When the second intermediate in the aqueous cleavage of the Ge-O bond of GeF3-OSi(OH)3 (a cluster model of a silicate of Ge) by HCl (3 further explicit waters, etchant at 1 mol/L, its parts already together, associative path; at this point: adduct) is calculated with B3LYP-D4/C-PCM, the length of the Ge–O bond to the leaving group is 1.834 Å, the internuclear separation R(Ge–Cl) of the new bond is 2.270 Å and the ∠(new bond, bond to LG) is 93 °.
We ran B3LYP-D4/C-PCM on the second transition state in the aqueous cleavage of the Ge-O bond of Ge(GeH3)(OH)2-OGeH3 (a cluster model of germanium's native oxide) by F⁻ (3 further explicit waters, etchant at 1 mol/L, associative path; at this point: Ge-O breaks) and found that its length of the Ge–O bond to the leaving group is 2.771 Å and its modulus of the imaginary frequency ωi is 70 cm⁻¹.
We ran B3LYP-D4/C-PCM on the solvated second intermediate (INT2) in F⁻ cleavage of the Ge-O bond of cluster Ge(OH)₃-OGe(OH)₃ (GeO₂ model) in aqueous solution (4 further explicit waters, etchant at 1 mol/L, associative path; at this point: adduct) and found that its length of the Ge–O bond to the leaving group is 1.947 Å, its internuclear separation R(Ge–F) of the new bond is 1.854 Å and its ∠(new bond, bond to LG) is 179 °.
When the gas-phase reaction GeH₃OH + H₂O → GeH₂(OH)₂ + H₂ is calculated with ωB97X-D3(BJ), the interatomic distance R(Ge-O) of the newly created bond in the first product is 1.78 Å, the BO_Mayer(Ge–O) of the new bond in product 1 is 1.07, the Hirshfeld stockholder charge on the first product's germanium atom is 0.48 e, the length of the new H-H bond in the second product is 0.76 Å and the MBO(H–H) for the new bond in product 2 is 1.00.